A S_N-Li_Ga pair in wurtzite GaN (charge +1, spin 1, about Cs symmetry, nucleus: Ga with 4 N at 1.93 to 1.94 Å, 1.94 Å from the atom with the most spin, mean of 4 alike) was studied in DD-PBE0 on HSE06 geometries (remark: the isotropic part lacks core polarization), where its isotropic hyperfine parameter a(⁶⁹Ga) equals -49.1 MHz and its Ga-69 dipolar hyperfine constant A_dip (A∥ = A_iso + 2A_dip) equals 0.67 MHz.